ZrNb₂O₆ (P2₁/c) was studied in DFT-HSE06, where its HSE06 Young's modulus equals 269 GPa, its shear modulus (HSE06) equals 102 GPa and its bulk modulus equals 237 GPa. NaBaTaReO₆ (P6₃mc) was studied in DFT-HSE06, where its HSE06 Young's modulus equals 205 GPa, its shear modulus (HSE06) equals 79 GPa and its bulk modulus equals 162 GPa.